{"formula": "Ac1 La1 S2 Se2 Tl2", "sg": "#10", "xc": "GGA-PBEsol", "volume [Å³/atom]": 31}
{"formula": "C5 Ta2 W3", "sg": "#38", "xc": "r2SCAN+D3(BJ)", "formation energy [eV/atom]": -0.3}
{"formula": "Ca2 O3 Sr1", "sg": "#164", "xc": "GGA-PBEsol", "volume [Å³/atom]": 15}
{"formula": "Mg1 Sn2", "sg": "#189", "case": "on the lattice of MgIn2", "xc": "GGA-PBEsol", "Drude plasma energy (mean over directions) [eV]": 8.043, "Drude plasma energy (in the basal plane) [eV]": 8.059, "Drude plasma energy (along c) [eV]": 8.012, "resistivity times mean free path, ρλ (mean over directions) [10⁻¹⁶ Ω m²]": 8.299, "resistivity times mean free path, ρλ (in the basal plane) [10⁻¹⁶ Ω m²]": 8.621, "resistivity times mean free path, ρλ (along c) [10⁻¹⁶ Ω m²]": 7.722}
{"formula": "ζ′-Au5Sn", "case": "at 5 GPa", "xc": "PET-OMAD-S (machine-learned potential)", "lowest optical phonon at the zone centre (negative if imaginary) [cm⁻¹]": 46.14}
{"formula": "Bi2 S2 Se1", "sg": "#166", "case": "+0.8% uniaxial strain along [1-100]", "xc": "CAM-B3LYP", "calculated smallest direct gap [eV]": 4.181}
{"formula": "Mg1 Pb2 Sn1 Te4", "sg": "#160", "case": "+1% biaxial strain in the (11-20) plane", "xc": "optB86b-vdW", "calculated band gap [eV]": 0.4}
{"formula": "Cd2Zn2SeTe3", "sg": "P3m1", "xc": "Stillinger-Weber (force field)", "lowest optical phonon at the zone centre (negative if imaginary) [cm⁻¹]": 38.14}